Computed values

1. F6 In1 K1 Rb2 (space group No. 87), Sc substitutional on In (Sc_{In}), 1/4 substitution: HSE06 hybrid DFT calculated widest DOS gap near the Fermi level EF 7.713 eV, calculated HOMO-LUMO energy gap ΔEHL 7.713 eV